formula; space group; case; functional; remark; result; experimental value
EuCo₂Si₂; #139; (001)-plane biaxial strain: -3%; DFT-PBE; doubtful; "density of states within about 0.2 eV of the Fermi level 0.923 states/eV per atom; spin polarisation near the Fermi level 50.71 %"; -
ordered Ba₁.₅Sr₀.₅Bi; #71; (010)-plane biaxial strain: +1.5%; DFT-PBE; -; "density of states within about 0.2 eV of the Fermi level 0.454 states/eV per atom; energy relative to the unstrained cell 2.804 meV/atom; mean in-plane stress, positive in tension 0.682 GPa"; -
Be₂YNbSi₂; #164; (0001)-plane biaxial strain: -1%; DFT (LDA); -; density of states within about 0.2 eV of the Fermi level 0.206 states/eV per atom; -
ordered W₀.₅Mo₀.₅Ru₃; #187; -; r2SCAN+rVV10; -; density of states within about 0.2 eV of the Fermi level 0.971 states/eV per atom; -
Mo₃SiC₄; #215; -; DFT (LDA); -; density of states within about 0.2 eV of the Fermi level 0.684 states/eV per atom; -
MnFe₂; #164; biaxially strained by -3% in the (0001) plane, cell otherwise fixed; DFT-PBEsol; -; "density of states within about 0.2 eV of the Fermi level 1.153 states/eV per atom; spin polarisation near the Fermi level 45.81 %; largest spin moment on one atom 1.995 μB; mean in-plane stress, positive in tension -21.71 GPa"; -
HfTaNb2C4; P-6m2; -2.25% uniaxial strain along [0001], other dimensions held; DFT-PBE; -; "density of states within about 0.2 eV of the Fermi level 0.311 states/eV per atom; energy relative to the unstrained cell 13.66 meV/atom; uniaxial stress, positive in tension -14.80 GPa"; -
TiIrCoAl; Pmmm; -; LAK; -; "density of states within about 0.2 eV of the Fermi level 0.295 states/eV per atom; mean Fermi velocity 4.139 10⁵ m/s; spin polarisation near the Fermi level 93.15 %; largest spin moment on one atom 1.399 μB"; -
ReSSe; #160; -; DFT (LDA); -; "density of states within about 0.2 eV of the Fermi level 0.673 states/eV per atom; mean Fermi velocity 3.610 10⁵ m/s"; -
ScLiSn; #216; -; DFT-PBEsol; -; "density of states within about 0.2 eV of the Fermi level 0.198 states/eV per atom; mean Fermi velocity 3.840 10⁵ m/s; shear modulus (Hill average) 32.98 GPa; Young's modulus (Hill average) 82.38 GPa; elastic constant C11 89.21 GPa; elastic constant C12 37.47 GPa"; -
niobium disulfide (NbS₂); -; nanosheet; GFN1-xTB (tight binding); -; density of states within about 0.2 eV of the Fermi level 1.173 states/eV per atom; -
GaBAsSb; R3m; -; DFT (LDA); doubtful; density of states within about 0.2 eV of the Fermi level 0.327 states/eV per atom; -
ScNbPSe2; R3m; -; DFT (LDA); -; density of states within about 0.2 eV of the Fermi level 0.426 states/eV per atom; -
AgAsSe₂; #166; at 1 GPa; DFT-PBEsol; -; "density of states within about 0.2 eV of the Fermi level 0.162 states/eV per atom; mean Fermi velocity 5.212 10⁵ m/s"; -
MgZn2Se3; Immm; -; DFT-PBEsol; doubtful; density of states within about 0.2 eV of the Fermi level 0.106 states/eV per atom; -
Ni₄AgCuSn₂; #166; ε_[1-100] = +0.8%, uniaxial; DFT-PBE; -; "density of states within about 0.2 eV of the Fermi level 0.563 states/eV per atom; energy relative to the unstrained cell 0.166 meV/atom; uniaxial stress, positive in tension 0.354 GPa"; -
HfWTe₈; #89; -; DFT-PBE; -; density of states within about 0.2 eV of the Fermi level 0.305 states/eV per atom; -
CaZn₂NSb; #47; at 1.5 GPa; revTPSS; -; density of states within about 0.2 eV of the Fermi level 0.279 states/eV per atom; -
Sn2S3Se; P3m1; at 1.5 GPa; r2SCAN+rVV10; doubtful; density of states within about 0.2 eV of the Fermi level 0.132 states/eV per atom; -
CaHfAg2Sn4; P4/mmm; -; DFT-PBEsol; -; density of states within about 0.2 eV of the Fermi level 0.418 states/eV per atom; -
CuSnO2; -; sheet, -0.75% biaxial strain in its plane; PW91; doubtful; density of states within about 0.2 eV of the Fermi level 0.225 states/eV per atom; -
AgCuAl₄; #123; -; DFT-PBEsol; -; density of states within about 0.2 eV of the Fermi level 0.310 states/eV per atom; -
EuGeN₂; #156; ε_[1-100] = -1.2%, uniaxial; DFT-PBEsol; doubtful; "density of states within about 0.2 eV of the Fermi level 0.822 states/eV per atom; spin polarisation near the Fermi level 87.97 %"; -
Mn6Ga2CN; P4/mmm; -0.75% uniaxial strain along [001]; rSCAN; -; "density of states within about 0.2 eV of the Fermi level 0.556 states/eV per atom; spin polarisation near the Fermi level -40.82 %; largest spin moment on one atom 3.020 μB"; -
copper gallium oxide (CuGaO₂); #99; -; r2SCAN+rVV10; -; "density of states within about 0.2 eV of the Fermi level 0.318 states/eV per atom; mean Fermi velocity 5.585 10⁵ m/s"; -
NiO; F-43m; -; DFT-PBE; -; "density of states within about 0.2 eV of the Fermi level 0.764 states/eV per atom; mean Fermi velocity 2.206 10⁵ m/s; spin polarisation near the Fermi level -87.29 %; largest spin moment on one atom 1.550 μB"; NiO (Fm-3m): ordered moment 1.77 μB (for Ni)
AgIn2; R3m; +1.5% uniaxial strain along [11-20]; DFT-PBE; doubtful: the cells may differ in a second way, such as a distortion that only some of them made, so their differences needn't come from the stated change; "density of states within about 0.2 eV of the Fermi level 0.386 states/eV per atom; energy relative to the unstrained cell -2.622 meV/atom; uniaxial stress, positive in tension 0.380 GPa"; -
rhombohedral bismuth; #166; -; DFT-r2SCAN; doubtful; density of states within about 0.2 eV of the Fermi level 0.033 states/eV per atom; -
InGa2AlSe6; R3; -; DFT-PBEsol; doubtful; density of states within about 0.2 eV of the Fermi level 0.021 states/eV per atom; -
AgCu3Ni2Sn2; Pmm2; -0.75% uniaxial strain along [100]; DFT-r2SCAN; -; "density of states within about 0.2 eV of the Fermi level 0.422 states/eV per atom; energy relative to the unstrained cell 0.280 meV/atom; uniaxial stress, positive in tension -0.461 GPa"; -
SrZrPt₂Ga₂; #44; at 0.5 GPa; revTPSS; -; density of states within about 0.2 eV of the Fermi level 0.594 states/eV per atom; -
ordered Sn₀.₂₅Si₀.₇₅; #156; -; DFT (LDA); -; density of states within about 0.2 eV of the Fermi level 0.091 states/eV per atom; -